YTiGe (space group P4/nmm) by PBEsol -> density of states within about 0.2 eV of the Fermi level 1.067 states/eV per atom
α-MoSi2 (space group I4/mmm), (100) surface, 8.0 Å film by AM05 -> density of states within about 0.2 eV of the Fermi level 0.575 states/eV per atom
TiN(001), slab thickness = 12.7 Å by r2SCAN -> density of states within about 0.2 eV of the Fermi level 0.359 states/eV per atom
Cu3Sn(0001) (space group P63/mmc), slab thickness = 8.4 Å by r2SCAN+SOC -> density of states within about 0.2 eV of the Fermi level 0.271 states/eV per atom
VN(10-10) (space group P63/mmc), slab thickness = 4.8 Å by PBE -> density of states within about 0.2 eV of the Fermi level 0.912 states/eV per atom
TiSi(010) (space group Cmmm), slab thickness = 12.6 Å by PBE -> density of states within about 0.2 eV of the Fermi level 0.688 states/eV per atom
MnP-type NiSi(001), slab thickness = 5.6 Å by PBE -> density of states within about 0.2 eV of the Fermi level 0.658 states/eV per atom
Cu4Al (space group R-3m) by PBEsol -> density of states within about 0.2 eV of the Fermi level 0.300 states/eV per atom